Task: estimate the r2SCAN+rVV10 result for initially clean Al(110) after adsorption of 26.7 F atoms per nm² (0.90 nm² supercell) (remark: a rebuilt layer, which a real surface needn't reach).
Answer: mean F-Al bond length (added F bonded to 2 Al) 1.827 Å

Task: estimate the RPBE//rev-vdW-DF2 result for the Al(CH3)3* fragmentation step giving Al(CH3)2* + CH3* on an Mo(111) slab.
Answer: activation barrier from the adsorbed reactant 0.52 eV and energy of the transition state relative to the gas-phase reactant -1.35 eV

Q: What does rev-vdW-DF2 give for F adlayer on the Si-terminated NbSi2(10-12) surface (supercell area of 1.53 nm²) (remark: not checked against measurements; the surface itself rearranges; may be far too high, as forms that rebuild the surface were set aside)?
A: The mean formation energy per adsorbate (16.3 per nm², against F2(g)) is -3.87 eV, the mean formation energy per adsorbate (17.6 per nm², against F2(g)) is -3.86 eV and the mean formation energy per adsorbate (19.6 per nm², against F2(g)) is -3.78 eV.

Task: estimate the hybrid DFT (HSE06) result for a scandium atom occupying a lanthanum lattice site in A-La2O3.
Answer: lowest stable charge -2 e

Task: estimate the r2SCAN+rVV10//rev-vdW-DF2 result for the reaction 1/2 [RhCl3]2(g) + 4 AlI3(g) → RhAl(s) + 3 AlClI2(g) + 3 I2(g) (remark: this method missed its lab check, putting depositions too far uphill).
Answer: electronic reaction energy -1.06 eV, reaction free energy with each gas at 1 bar (200 °C) -1.89 eV, reaction free energy with each gas at 1 bar (300 °C) -2.05 eV and reaction free energy with each gas at 1 bar (400 °C) -2.22 eV

Task: estimate the optB88-vdW//rev-vdW-DF2 result for the bond scission of adsorbed CHCHCCHCHC that gives CCHCHCCHC* and H* on cobalt (0001) (remark: not checked against measurements).
Answer: reaction energy (each species adsorbed separately) 0.02 eV

Task: estimate the r2SCAN+rVV10 result for SiH2(NHtBu)2 adsorbed on hydroxylated monoclinic HfO2(-111), with 2.3 terminal OH, 2.3 bridging OH and 2.3 H2O per nm² (coverage 0.76 × 10¹⁴ cm⁻², molecular state).
Answer: net Bader charge on the adsorbate 0.09 e and vacuum level shift on adsorption -0.66 eV

Task: estimate the HSE06 ΔSCF on r2SCAN+rVV10 geometries result for a Zr atom (bonded to 4 Cl, and to 3 O of the surface) of intact adsorbed ZrCl4 on hydroxylated α-Al2O3(0001) slab carrying 15.3 bridging OH groups per square nanometer of surface (adsorbate coverage of 0.73 per nm²) (remark: its lab check passed, but had no case like this; its calibration, in a metal, may not carry over; less sure for a transition metal in a compound).
Answer: core-level Zr 3d5/2 binding energy (from the vacuum level of the adsorbate-free surface, calibrated to one measured line) 186.49 eV

Task: estimate the rev-vdW-DF2 result for the reaction SiHOCH(CH2N(CH3)2)(CH3)* → SiOCH(CH2N(CH3)2)(CH3)* + H* on Si-terminated NiSi2(111) (remark: not checked against measurements).
Answer: reaction energy (each species adsorbed separately) -0.09 eV

Task: estimate the scalar-relativistic Hartree-Fock result for a single gas-phase pair of neutral Cl and Zr atoms (state: lowest found, energy reference: free atoms) (remark: not checked against measurements).
Answer: interaction energy (0.25 Å apart) 7480.0 eV, interaction energy (0.3 Å apart) 4903.2 eV, interaction energy (0.35 Å apart) 3413.7 eV, interaction energy (0.4 Å apart) 2450.2 eV, interaction energy (0.45 Å apart) 1743.5 eV and interaction energy (0.5 Å apart) 1270.7 eV

Q: What does r2SCAN with semicore states give for an O atom (bonded to 1 In and 2 Ga at 1.88 to 2.06 Å) in In-Ga-O in the amorphous phase (In:Ga at. ratio 1:2) (undefected host, quenched structure no. 1) (remark: such values missed their lab check; a learned potential made the glass)?
A: The quadrupole coupling C_Q of ¹⁷O is 4.15 MHz.

Q: What does transition-state theory on CCSD(T)//PBE0-D3(BJ) with Lindemann falloff give for the gas-phase reaction Al(CH3)Cl2 → AlCl + CH3Cl (remark: the same calculation in ωB97M-V missed its lab check on main-group rates)?
A: The log10 of the rate constant in s⁻¹ (300 °C, in 100 Pa of N2) is -25.8.

Task: estimate the detailed balance with unit sticking on RPBE//rev-vdW-DF2 result for atomic chlorine adsorbed on NiSi(111) exposing both Ni and Si atoms (remark: the same calculation in rev-vdW-DF2 missed its lab check on binding energies).
Answer: log10 of the desorption rate constant in s⁻¹ (200 °C) -22.1, log10 of the desorption rate constant in s⁻¹ (300 °C) -15.8 and log10 of the desorption rate constant in s⁻¹ (400 °C) -11.4

Task: estimate the detailed balance with unit sticking on r2SCAN+rVV10//rev-vdW-DF2 result for the HF adsorbate on Ir(211) (remark: the same calculation in rev-vdW-DF2 missed its lab check on binding energies).
Answer: log10 of the desorption rate constant in s⁻¹ (200 °C) 10.1, log10 of the desorption rate constant in s⁻¹ (300 °C) 10.7 and log10 of the desorption rate constant in s⁻¹ (400 °C) 11.1

Task: estimate the PBE0-D3(BJ)/SMD//B3LYP-D4 result for Ge-Si bond oxidation in SiGe (modeled as a GeHF2-SiH3 cluster) by peracetic acid (PAA) in aqueous solution (explicit solvation by 3 extra waters, 1 molar etchant, oxidation in more than one elementary step) (remark: this method missed its lab check; ωB97M-V's barriers for Ge and SiGe are far above those from measured etch rates).
Answer: Gibbs energy barrier at 25 °C (largest rise from the reactants or any minimum reached first) 76.3 kJ/mol and log10 of the Eyring rate per bond in s⁻¹ (25 °C, 1 mol/L of etchant) -0.6

Task: estimate the ωB97M-V/SMD//B3LYP-D4 result for Ga-P scission by HOAc (aqueous, GaP modeled as the cluster Ga(OH)2(H2O)-PH2) (3 added explicit waters, c(etchant) = 1 mol/L, via initial addition of the new group to the metal) (remark: this method missed its lab check; the change with temperature is unreliable; the metal has fewer neighbors than in many solids, so may react far more easily than its film; the metal may hold too few waters; ωB97M-V's barriers on metals are below measured ones).
Answer: Gibbs energy barrier at 80 °C (largest rise from the reactants or any minimum reached first) 74.6 kJ/mol and log10 of the Eyring rate per bond in s⁻¹ (80 °C, 1 mol/L of etchant) 1.8

Task: estimate the LAK on r2SCAN geometries result for an O atom (neighbours Ga at 1.94 Å (which has 5 O), Ga at 1.97 Å (3 O), Zn at 1.99 Å (4 O), Zn at 2.15 Å (5 O); 2.97 Å from the defect) at an O vacancy (charge +1; the missing O was bonded to 1 In and 2 Ga; nearest metals Ga at 1.7 Å, In at 2.0 Å, Ga at 2.4 Å, Zn at 2.7 Å and Ga at 3.6 Å) in amorphous In-Ga-Zn-O (In:Ga:Zn = 1:2:1) (remark: a learned potential made the glass; this form is never the stable one in HSE06).
Answer: net s spin on the atom (in its PAW sphere) 0.004 electrons and net p spin on the atom (in its PAW sphere) 0.051 electrons

Q: What does r2SCAN+rVV10 give for initially clean Cu(110) after adsorption of 11.2 Br atoms per nm² (0.72 nm² supercell) (remark: a rebuilt layer, which a real surface needn't reach)?
A: The mean Bader charge before the modification (lifted surface Cu bonded to 4 Br of the added atoms) is 0.00 e and the mean Bader charge after the modification (lifted surface Cu bonded to 4 Br of the added atoms) is 0.62 e.

Task: estimate the DFT (r2SCAN) result for the Σ17 (410)[001] symmetric tilt grain boundary in fcc Au (remark: not checked against measurements).
Answer: work of separation 1.73 J/m²

Q: What does ωB97M-V/SMD//B3LYP-D4 with 12 explicit outer waters give for the aqueous equilibrium [Bi(H2O)8]³⁺ + C3H3N2⁻ ⇌ [Bi(C3H4N2)(OH)(H2O)4]²⁺ + 3 H2O (ligand, in any protonation state: pyrazole) (remark: this method missed its lab check; the method's mean absolute error on like measurements is 1.8 log units)?
A: The log10 of the binding constant at 25 °C is 13.8 and the standard Gibbs energy of reaction at 25 °C is -78.8 kJ/mol.

Q: What does PBE0-D3(BJ)//ωB97X-D3(BJ) give for the gas-phase dissociative electron attachment e⁻ + Ge(dmamp)2 → Ge(dmamp)⁻ (rearranged) + dmamp (dmamp: 1-dimethylamino-2-methyl-2-propoxo) (remark: not checked against measurements)?
A: The thermochemical threshold energy at 0 K is 3.67 eV.

Q: What does ωB97M-V//ωB97X-D3(BJ) give for the gas-phase dissociation Mg(NEt2)(OH)⁺ → Mg(NEt2) + OH⁺ (remark: not checked against measurements)?
A: The dissociation energy at 0 K is 10.59 eV.

Task: estimate the RPBE//rev-vdW-DF2 result for cyclo[CCH2CH2CHCHCHCH2CH]* + * → cyclo[CCCH2CH2CHCHCHCH2]* + H* over Rh(211).
Answer: activation barrier from the adsorbed reactant 0.65 eV

Q: What does a collision-limit estimate on ωB97M(2)//PBE0-D3(BJ) give for the gas-phase reaction SnCl2(thf) → SnCl2 + THF (thf: tetrahydrofuran) (remark: not checked against measurements)?
A: The log10 of an upper bound on the high-pressure rate constant in s⁻¹ (200 °C) is 8.9, the log10 of an upper bound on the high-pressure rate constant in s⁻¹ (300 °C) is 10.6 and the log10 of an upper bound on the high-pressure rate constant in s⁻¹ (400 °C) is 11.7.